DFT results

Crystal, Space group, Case, Method, Net magnetic moment [μB per atom]
BeMn3Te4, "P-4m2, no. 115", "ε = +2.25% along [110], all other strain components zero", r²SCAN, 0.00
FePd2, "Pnma, no. 62", -, r2SCAN-L, 1.27
ReW3S7Te, "P3m1, no. 156", -, rVV10, 0.04
Mg6MnAs2, "P-62m, no. 189", uniaxial strain ∥ [0001]: +0.75%, LDA, 0.38
KVSe2O8, "C2/m, no. 12", cell parameters taken from KVS2O8, sX-LDA, 0.17
Ta2TiWCo8, "P-4m2, no. 115", -, LDA, 0.18
GdPd2Al3, "P6/mmm, no. 191", -, rVV10+U, 1.20
RhNi3, "Pmmn, no. 59", -, LDA, 0.71
Ce2AgAuSn2, P3m1, -, WC, 0.33
Fe6Ga2N, "Fm-3m, no. 225", -, vdW-DF-cx, 1.09
Sr3Mn2O7, "I4/mmm, no. 139", -, PBE+U, 0.00
Co3AgCu4, "Cm, no. 8", shear strain of +3.38% between the [100] and [010] directions, r²SCAN, 0.68
Mn2Pt3Au3, "Pmmm, no. 47", -, r²SCAN, 1.16
MnPt2Sb, "Fm-3m, no. 225", -, LDA, 1.02
DyAgSe2, "R-3m, no. 166", -, PBEsol+U+SOC, 1.23
HfZr2VN4, "C2, no. 5", FM, HISS, 0.29
Ru3CuCo3, "R3m, no. 160", -, r²SCAN, 1.09
Fe7Ga, "I4/mmm, no. 139", -, PBEsol, 1.92
Mn2GeI6, "P-31m, no. 162", -, SOGGA11-X, 1.11
RhCo7, P-6m2, -, HISS, 1.85
Li2USe3, "C2/m, no. 12", -, HSE12, 0.33
Nd2Rh2Al, "Immm, no. 71", under an applied pressure of 5 GPa, PBEsol, 1.34
Fe3CoPdNi, P4mm, -, PBEsol, 1.84
Cu2Cr3NbS8, "R-3m, no. 166", -, LDA, 0.59
VSnS2Se2, "P-3m1, no. 164", -, r2SCAN+rVV10, 0.17
FeMoF6, "R-3, no. 148", cell parameters taken from CuMoF6, AM05+U, 0.85
GeNi6Ga, "P4/mmm, no. 123", -, HSE06, 0.38
KMnBr6, "R-3, no. 148", cell parameters taken from KReBr6, r²SCAN, 0.50
VSn2, P6422, -, PBEsol, 0.14
Mn3Pt7, "C2/m, no. 12", -, N12, 1.26
TiTaCo4Ag2, P-4m2, -, TM, 0.10
Ni3Cd, "I4/mmm, no. 139", cell parameters taken from Ni3Ga, WC, 0.18